DFT results

Compound & Space group & System & Functional & Remark & Harmonic mean of the directional hole effective masses [m_0] \\
\hline
1T-hafnium diselenide & P-3m1 & +1% biaxial strain parallel to (0001) & PBE+D3(BJ) & doubtful: the gap is so narrow that the bands may be inverted & 0.386 \\